Computed values

Formula & Theory & Energy referenced to the starting point [eV] \\
\hline
Si: the Si(001) surface with 1 B, 1 Cl and 4 H added, structure 7bedd4 & r²SCAN & -0.37 \\